First-principles data

HSEsol run on BaPt3Si2 [P6/mmm] finished: density of electronic states g(E) within roughly 0.2 eV on either side of the Fermi level = 0.486 states/eV per atom
LAK run on CaCoAlSi2 [I-4m2] finished: density of electronic states g(E) within roughly 0.2 eV on either side of the Fermi level = 0.532 states/eV per atom
AM05 run on CoNiCu [I4mm] finished: density of electronic states g(E) within roughly 0.2 eV on either side of the Fermi level = 0.897 states/eV per atom, average Fermi velocity = 3.150 10⁵ m/s, near-EF spin polarization = -64.83 %, maximum atom-resolved spin moment = 1.620 Bohr magnetons
r²SCAN run on Zr4Mo [I4/m], on the lattice of Ti4Mo finished: density of electronic states g(E) within roughly 0.2 eV on either side of the Fermi level = 1.004 states/eV per atom, orientationally averaged unscreened plasma frequency = 6.079 eV, Drude plasma frequency for light polarized in the basal plane = 5.729 eV, Drude plasma energy ħω_p along the c axis = 6.725 eV, direction-averaged ρλ = 6.751 10⁻¹⁶ Ω m², ρλ figure of merit for basal-plane transport = 7.940 10⁻¹⁶ Ω m²
LDA run on NbCo4Ag [F-43m] finished: density of electronic states g(E) within roughly 0.2 eV on either side of the Fermi level = 1.401 states/eV per atom, near-EF spin polarization = -55.04 %, maximum atom-resolved spin moment = 0.794 Bohr magnetons
GGA-PBEsol run on Mg2Zr2Cd [I4/mmm] finished: density of electronic states g(E) within roughly 0.2 eV on either side of the Fermi level = 0.912 states/eV per atom, single-crystal elastic constant C11 = 73.44 GPa, single-crystal elastic constant C12 = 74.16 GPa, single-crystal elastic constant C13 = 58.28 GPa, single-crystal elastic constant C33 = 86.14 GPa, single-crystal elastic constant C44 = 65.50 GPa
MS-PBEl run on HfTeSe [C2/m], (100) plane strained biaxially by -1.5% finished: density of electronic states g(E) within roughly 0.2 eV on either side of the Fermi level = 0.128 states/eV per atom
LDA run on WPt2Cu [P4/mmm] finished: density of electronic states g(E) within roughly 0.2 eV on either side of the Fermi level = 0.444 states/eV per atom, average Fermi velocity = 5.599 10⁵ m/s, Hill shear modulus = 126.6 GPa, E_Hill = 330.2 GPa, single-crystal elastic constant C11 = 485.8 GPa, single-crystal elastic constant C12 = 140.4 GPa